Calculated properties

Cu<sub>5</sub>GaAl<sub>2</sub> in I4/mmm, No. 139 by PBEsol → frequency of the lowest Γ-point optical mode (negative values denote imaginary frequencies) 34.17 cm⁻¹
SnCl<sub>2</sub> in C2/m, No. 12, nanosheet, 2-layer-thick film by HSE12 → calculated direct gap E<sub>g</sub>,dir 3.762 eV [expt.: bulk SnCl2 (Pnma): band gap = 3.9 eV]
Mg<sub>3</sub>Ga in R-3m, No. 166 by r²SCAN → unit-cell parameter a 6.100 Å, unit cell dimension c 29.84 Å, volumetric mass density 2.955 g/cm3, mean nearest-neighbor separation 3.017 Å, shortest interatomic contact 2.990 Å
double perovskite Ca<sub>2</sub>AlTaO<sub>6</sub>, substitutional S impurity at the O site (S<sub>O</sub>) (site 1 of 3), on 1 of 24 sublattice sites by r²SCAN (remark: doubtful: the cell isn't fully relaxed) → calculated largest spacing between adjacent energy levels near the Fermi level 3.914 eV, calculated energy gap between occupied and unoccupied states 3.914 eV
(010)-oriented Ru<sub>3</sub>CuAl<sub>6</sub> surface in Amm2, No. 38, 6.5-Å-thick slab by r²SCAN → surface energy σ 1.72 J/m^2
(110)-oriented ScPdAuZn surface in F-43m, No. 216, 11.3-Å-thick slab by r2SCAN+D3(BJ) → surface energy σ 1.59 J/m^2
InAlBP<sub>3</sub> in Pmn2<sub>1</sub>, No. 31 by r2SCAN+SOC (remark: doubtful: it includes the strain energy of another functional's geometry) → ΔE<sub>f</sub> -0.31 eV per atom
β-PbO<sub>2</sub> in P4<sub>2</sub>/mnm, No. 136, substitutional Lu impurity at the Pb site (Lu<sub>Pb</sub>), doped with 25% lutetium by r²SCAN → net spin magnetisation per cell 1 μB, largest on-site spin moment 0.199 μB
RhTeBr, neutral missing Rh atom (v<sub>Rh</sub>) in a sheet, 36-atom supercell, referenced to the pure elements by PBEsol → E<sub>f</sub> 1.68 eV
Ba2CuO2F in R-3m, Ni substituting for Cu, 1 in 7 by PBEsol → net spin magnetisation per cell 1 μB, largest on-site spin moment 0.781 μB
(100)-oriented Ag<sub>2</sub>CuSnTe<sub>4</sub> surface in I-42m, No. 121, 15.3-Å-thick slab by HISS (remark: doubtful: it includes the strain energy of another functional's geometry) → surface energy σ 0.45 J/m^2
BaTiPt in P4/nmm, No. 129 by HSE06 (remark: doubtful: it includes the strain energy of another functional's geometry) → ΔE<sub>f</sub> -0.62 eV per atom
Ba<sub>6</sub>IrPt in R-3, No. 148 by r²SCAN → unit-cell parameter a 7.810 Å, unit cell dimension c 22.17 Å, volumetric mass density 5.153 g/cm3, mean nearest-neighbor separation 3.088 Å, shortest interatomic contact 3.076 Å
Sr<sub>4</sub>Ca<sub>3</sub>, film with its surfaces parallel to the (110) planes, parent-cubic {110} orientation, thickness of about 10 Å, with replacement of the outermost calcium by scandium by PBEsol → mean nearest-neighbor separation 3.468 Å, distance between the outermost atomic planes 6.635 Å, distance from a substituted site to the nearest host atom in the film 3.291 Å
CsK3Au2Sb2 in Pm, neutral Cs vacancy, 32-atom cell, from the pure elements by PBEsol → E<sub>f</sub> 1.44 eV
Pd5AuAs in P4/mmm, neutral As vacancy, 28-atom cell by r²SCAN → electronic DOS in a window of about ±0.4 eV centered on the Fermi energy 0.690 states/eV per atom